At the r2SCAN-D4//ωB97X-D3(BJ) level, the gas-phase dissociative ionization e⁻ + Ti(C5Me5)(OMe)3 → Ti(OMe)3⁺ + C5Me5 + 2 e⁻ (remark: not checked against measurements) shows a 0 K thermochemical threshold energy of 9.37 eV.
At the optB86b-vdW on r2SCAN geometries level, Pt diffusion via vacancies in titanium nitride (TiN) [Fm-3m] (substitutional on the N site, paired with V_N) (remark: the same calculation in r2SCAN missed its lab check) shows a Q at fixed vacancy concentration of 3.37 eV.
At the B2GP-PLYP-D3(BJ)//ωB97X-D3(BJ) level, the electron-induced dipolar dissociation of gaseous GeCl(NH2) into GeCl⁺ and NH2⁻ (remark: not checked against measurements) shows a 0 K thermochemical threshold energy of 10.45 eV.
According to ωB97M-V without VV10//ωB97X-D3(BJ), gaseous CH2ClBr (name: bromochloromethane) has a μ of 1.52 D and a mean static electronic polarizability volume α′ of 7.54 Å^3.